Crystal, Symmetry, System, Theory, Result
CaGeBi2, "I-42d, tetragonal", (110) slab, r2SCAN+rVV10, work function φ 4.32 eV
Os3Zr5C, "P4/mmm, tetragonal", -, DFT (r2SCAN), compression modulus 198 GPa